Task: estimate the MACE-MPA-0+D3(BJ) (machine-learned potential) result for Hf2ZrTiS8 (space group P2/m).
Answer: mixing energy relative to HfZrS4 and HfTiS4 in the P-3m1 structure 1.285 meV per atom